DFT results

Crystal	Symmetry	Method	Remark	Formation energy [eV/atom]
La2YNi	P4mm	SOGGA	doubtful: it includes the strain energy of another functional's geometry	-0.1
TiVCoAl	F-43m	DFT (r2SCAN)	-	-0.4
Ag7CuAu	Cm	MS0	doubtful: it includes the strain energy of another functional's geometry	0.0
HfSn2S6	C2/m	r2SCAN+rVV10	-	-1.0
BaNi2Ge	P63/mmc	DFT (r2SCAN)	-	-0.4
Nb12TaMo3	Amm2	PET-OMAD-S (machine-learned potential)	-	0.0
Mg2GeO4	Fd-3m	RPA@r2SCAN	-	-2.7
V4Co3Ru	Im-3m	DFT (r2SCAN)	-	-0.2